DFT results

| crystal | space group | system | functional | remark | result |
|---|---|---|---|---|---|
| ThAl2 | P6/mmm | +2.4% uniaxial strain along [0001] | r²SCAN | - | electronic density of states near the Fermi level (within about 0.2 eV) 0.201 states/eV per atom; strain energy 3.786 meV per atom; uniaxial stress (tension positive) 2.088 GPa |
| orthorhombic CuCdPI | Pmm2, no. 25 | under 1 GPa pressure | GGA-PBEsol | - | electronic density of states near the Fermi level (within about 0.2 eV) 0.417 states/eV per atom; ⟨vF⟩ 4.605 10⁵ m/s |
| AlB2-type TiB2 | P6/mmm | - | PW91 | - | electronic density of states near the Fermi level (within about 0.2 eV) 0.127 states/eV per atom |
| cubic ScSn3Si4 | Pm-3m, no. 221 | using the ScSn3As4 cell parameters | GGA-PBE | doubtful | electronic density of states near the Fermi level (within about 0.2 eV) 0.644 states/eV per atom |
| orthorhombic Pb2SbVO6 | Amm2, no. 38 | - | GGA-PBEsol | - | electronic density of states near the Fermi level (within about 0.2 eV) 0.300 states/eV per atom; spin polarization near the Fermi level 83.86 %; maximum site-projected spin moment 1.371 μB |
| SnPtSe4 | P-3m1 | +0.75% biaxial strain in the (0001) plane | rVV10 | - | electronic density of states near the Fermi level (within about 0.2 eV) 0.202 states/eV per atom; strain energy 0.928 meV per atom; mean biaxial stress (tension positive) 0.809 GPa |
| InFeO3 | R-3c | - | GGA-PBE | - | electronic density of states near the Fermi level (within about 0.2 eV) 0.595 states/eV per atom; spin polarization near the Fermi level -48.25 %; maximum site-projected spin moment 2.115 μB |
| NbPtSe4 | P2/m | - | revTPSS | - | electronic density of states near the Fermi level (within about 0.2 eV) 0.600 states/eV per atom |
| WC-type niobium nitride | P-6m2, no. 187 | - | LAK | - | electronic density of states near the Fermi level (within about 0.2 eV) 0.071 states/eV per atom |
| hexagonal HfZrN2 | P-6m2, no. 187 | -3.6% equibiaxial strain in (0001), other strain components zero | rSCAN | - | electronic density of states near the Fermi level (within about 0.2 eV) 0.255 states/eV per atom |
| tetragonal Ba2PbMoO6 | P4/mmm, no. 123 | - | GGA-PBEsol | - | electronic density of states near the Fermi level (within about 0.2 eV) 0.413 states/eV per atom; maximum site-projected spin moment 0.000 μB |
| TaMo3S8 | - | 2D sheet | GGA-PBEsol | - | electronic density of states near the Fermi level (within about 0.2 eV) 0.306 states/eV per atom |